Crystal & System & Functional & Remark & ΔE$_{TS}$ relative to the clean surface (gas-phase reference for both) [eV] \\
\hline
CO$_{2}$* decomposition into CO* and O* on molybdenum (321) precovered with 9.0 CO nm⁻² & 1.11 nm² surface supercell & optB88-vdW//rev-vdW-DF2 & the same calculation in rev-vdW-DF2 missed its lab check on clean surfaces' barriers; the layer has a lower arrangement that the search missed; the barrier may be far too high, as the path may not begin at the reactant's lowest pose; the layer rearranges into a higher form than its reference, and a lower one may exist; the search may have missed a lower arrangement of the layer & 1.12 \\
the reaction Ir(Me-amd)(CO)2* → Ir(CH3NC(CH3)NCH2)(CO)2* + H* on Ir(111) precovered with 5.6 CO per nm² & 1.61 nm² cell, Me-amd: N,N'-dimethylacetamidinate & r2SCAN+rVV10//rev-vdW-DF2 & the same calculation in rev-vdW-DF2 missed its lab check on clean surfaces' barriers; it binds differently on the clean surface & 1.13 \\
the reaction Rh(CH2CHCH2)(CO)2* → Rh(CH2CHCH2)(CO)* + CO* on Rh(211) precovered with 11.2 H per nm² & 1.07 nm² cell & RPBE//rev-vdW-DF2 & it binds differently on the clean surface & 1.31 \\
reaction Ni(CH$_{2}$CHCH$_{2}$)$_{2}$* → Ni(CH$_{2}$CHCH$_{2}$)(CH$_{2}$CHCH)* + H* on Ni/Si-terminated NiSi(111) precovered with 2.6 H per nm² & 1.16 nm² surface supercell & optB88-vdW//rev-vdW-DF2 & the same calculation in rev-vdW-DF2 missed its lab check on clean surfaces' barriers; the layer rearranges into a higher form than its reference, and a lower one may exist; it binds differently on the clean surface & 0.70 \\
the reaction CH3CH(CH3)OH* → CH3CH(CH2)OH* + H* on Ru(0001) precovered with 9.8 CO per nm² & 1.02 nm² cell & RPBE//rev-vdW-DF2 & - & 1.09 \\
SiH$_{2}$I$_{2}$(a) → SiHI$_{2}$(a) + H(a) on Si-terminated CoSi$_{2}$(111) predosed to a coverage of 9.0 Cl atoms/nm² & 1.12 nm² surface supercell & r2SCAN+rVV10//rev-vdW-DF2 & the same calculation in rev-vdW-DF2 missed its lab check on clean surfaces' barriers; the surface itself rearranges; the layer rearranges into a higher form than its reference, and a lower one may exist; may include a further rebuilding of the surface; the clean surface's value is doubtful & 2.58 \\